- Li2Be2PSb (P4mm): GGA-PBEsol Debye characteristic temperature from elastic data 380.2 K
- CaLaZnTaO6 (Cm): GGA-PBEsol Debye characteristic temperature from elastic data 405.1 K
- TaNi (P4/nmm): HSE Debye characteristic temperature from elastic data 362.2 K
- BaSr4N2Te2 (C2/m): GGA-PBEsol Debye characteristic temperature from elastic data 196.6 K
- MgLaGe2 (P4/mmm): GGA-PBEsol Debye characteristic temperature from elastic data 305.8 K
- K2NaLiCu4Se4 (C2/m): GGA-PBEsol Debye characteristic temperature from elastic data 272.4 K
- zinc titanium nitride (I-42d): GGA-PBEsol Debye characteristic temperature from elastic data 501.4 K
- InGa3P2Bi2 (Amm2): GGA-PBEsol Debye characteristic temperature from elastic data 218.5 K